Calculated properties

Within optB88-vdW, CaCu2GeSe4 (space group I-4, #82) is found to have an electron effective mass of 0.12 m_0. Within GGA-PBEsol, hexagonal ZnTe (space group P6_3mc, #186) (ε = +2% along [11-20], all other strain components zero) is found to have an electron effective mass of 0.09 m_0. As measured, unstrained ZnTe (cubic (Td), F-43m) has an electron mass of 0.12 m_e (single crystal). Li4OBr2 (space group I4/mmm, #139) (ε_biax = +2% in the (110) plane) was studied in r²SCAN, where its electron effective mass equals 0.45 m_0. Pb3SnTi2O9 (space group P4/mmm) (at 1.5 GPa) was studied in SCAN, where its electron effective mass equals 0.75 m_0. CsAuZnSe2 (space group Cmme, #67) was studied in r2SCAN+D4 (remark: doubtful), where its electron effective mass equals 0.35 m_0. MgPb4SSe4 (space group I4/m, #87) (ε_biax = -1% in the (001) plane) was studied in HSE, where its electron effective mass equals 0.21 m_0. Ge2H6O2S (space group Cmcm, #63) (uniaxial strain ε = -1.5% along [010]) was studied in PBEsol+D3(BJ), where its electron effective mass equals 0.77 m_0. Within mBJ, TlPbGeO3F (space group P-6m2, #187) is found to have an electron effective mass of 1.15 m_0. Within GGA-PBEsol, ZnWO4 (space group I4_1/a, #88) is found to have an electron effective mass of 0.98 m_0. Within GGA-PBEsol, Ba2SrCdTe4 (space group Imma, #74) (ordered Imma structure with 62% unlike-atom pairs) is found to have an electron effective mass of 0.14 m_0. Within rev-vdW-DF2, SeO3 (space group P-42_1c, #114) (P = 2 GPa) is found to have an electron effective mass of 0.56 m_0. Within GGA-PBEsol, Ga2Se2Te (space group I4_1md, #109) (ε_biax = -1.5% in the (001) plane) is found to have an electron effective mass of 0.33 m_0. Within GGA-PBEsol, Al4PAsSb2 (space group I-42m, #121) is found to have an electron effective mass of 0.31 m_0. Cs2Te3 (space group Cmc2_1, #36) (ε = +2% along [100], all other strain components zero) was studied in r²SCAN, where its electron effective mass equals 0.42 m_0. Within r²SCAN, NaIn2Br3 (space group C2/m, #12) (ordered C2 structure with 50% unlike-atom pairs) is found to have an electron effective mass of 0.41 m_0. C4H10Se (space group P1, #1) (ε_biax = +1% in the (010) plane) was studied in HSE06+D3, where its electron effective mass equals 1.04 m_0. Sn2SeTe (space group Pmn21) (+1.6% uniaxial strain along [100]) was studied in TASK, where its electron effective mass equals 0.23 m_0. Within GGA-PBEsol, BaSrPBr (space group R3m, #160) is found to have an electron effective mass of 0.46 m_0. Ag2CdSiS2Se2 (space group C2, #5) (uniaxial strain ε = +1.6% along [010]) was studied in HSE, where its electron effective mass equals 0.18 m_0. Within GGA-PBEsol, Sr2GeO4 (space group Ama2, #40) is found to have an electron effective mass of 0.38 m_0. BaSnV2O8 (space group P-3m1, #164) was studied in GGA-PBEsol (remark: doubtful), where its electron effective mass equals 3.17 m_0. Within GGA-PBEsol, NaB6C (space group Amm2) is found to have an electron effective mass of 0.35 m_0. Sr3Sc2O6 (space group I4/mmm, #139) (strained +4.5% in shear between [100] and [001]) was studied in r2SCAN+rVV10, where its electron effective mass equals 1.30 m_0. Within MS-PBEl, Al8C2S7O (space group Cm, #8) (ε_biax = +0.75% in the (010) plane) is found to have an electron effective mass of 0.35 m_0.